Calculated properties

a collision-limit estimate on ωB97M-V//PBE0-D3(BJ) gives the gas-phase reaction YCp2(NHtBu) → YCp2 + NHtBu (remark: not checked against measurements) an upper-limit estimate of log10(k$_{∞}$ / s⁻¹) at T = 200 °C of -23.1, an upper-limit estimate of log10(k$_{∞}$ / s⁻¹) at T = 300 °C of -15.5 and an upper-limit estimate of log10(k$_{∞}$ / s⁻¹) at T = 400 °C of -10.2. a collision-limit estimate on ωB97M-V//PBE0-D3(BJ) predicts that the gas-phase reaction [Ag(OtBu)]2 → 2 Ag(OtBu) (remark: not checked against measurements) has an upper-limit estimate of log10(k$_{∞}$ / s⁻¹) at T = 200 °C of -2.0, an upper-limit estimate of log10(k$_{∞}$ / s⁻¹) at T = 300 °C of 1.7 and an upper-limit estimate of log10(k$_{∞}$ / s⁻¹) at T = 400 °C of 4.4. a collision-limit estimate on CCSD(T)//PBE0-D3(BJ) gives the gas-phase reaction SnCl3(NEtMe) → SnCl3 + NEtMe (remark: not checked against measurements) an upper-limit estimate of log10(k$_{∞}$ / s⁻¹) at T = 200 °C of -8.6, an upper-limit estimate of log10(k$_{∞}$ / s⁻¹) at T = 300 °C of -3.6 and an upper-limit estimate of log10(k$_{∞}$ / s⁻¹) at T = 400 °C of -0.2. a collision-limit estimate on ωB97M(2)//PBE0-D3(BJ) predicts that the gas-phase reaction BMe2I → BMeI + Me (remark: not checked against measurements) has an upper-limit estimate of log10(k$_{∞}$ / s⁻¹) at T = 200 °C of -29.9, an upper-limit estimate of log10(k$_{∞}$ / s⁻¹) at T = 300 °C of -21.4 and an upper-limit estimate of log10(k$_{∞}$ / s⁻¹) at T = 400 °C of -15.5. a collision-limit estimate on CCSD(T)//PBE0-D3(BJ) gives the gas-phase reaction AlMe(OH)2 → Al(OH)2 + Me (remark: not checked against measurements) an upper-limit estimate of log10(k$_{∞}$ / s⁻¹) at T = 200 °C of -21.1, an upper-limit estimate of log10(k$_{∞}$ / s⁻¹) at T = 300 °C of -14.3 and an upper-limit estimate of log10(k$_{∞}$ / s⁻¹) at T = 400 °C of -9.6. a collision-limit estimate on ωB97M(2)//PBE0-D3(BJ) predicts that the gas-phase reaction SiH3(NCO) → SiH3 + NCO (remark: not checked against measurements) has an upper-limit estimate of log10(k$_{∞}$ / s⁻¹) at T = 200 °C of -36.2, an upper-limit estimate of log10(k$_{∞}$ / s⁻¹) at T = 300 °C of -26.7 and an upper-limit estimate of log10(k$_{∞}$ / s⁻¹) at T = 400 °C of -20.1. a collision-limit estimate on PBE0-D3(BJ) predicts that the gas-phase reaction MoF3Cl2 → MoF2Cl2 + F (remark: not checked against measurements) has an upper-limit estimate of log10(k$_{∞}$ / s⁻¹) at T = 200 °C of -21.1, an upper-limit estimate of log10(k$_{∞}$ / s⁻¹) at T = 300 °C of -14.4 and an upper-limit estimate of log10(k$_{∞}$ / s⁻¹) at T = 400 °C of -9.8. a collision-limit estimate on ωB97M-V//PBE0-D3(BJ) gives the gas-phase reaction Ga(thd)3 → Ga(thd)2 + thd (thd: 2,2,6,6-tetramethyl-3,5-heptanedionato) (remark: not checked against measurements) an upper-limit estimate of log10(k$_{∞}$ / s⁻¹) at T = 200 °C of -26.7, an upper-limit estimate of log10(k$_{∞}$ / s⁻¹) at T = 300 °C of -18.1 and an upper-limit estimate of log10(k$_{∞}$ / s⁻¹) at T = 400 °C of -12.0.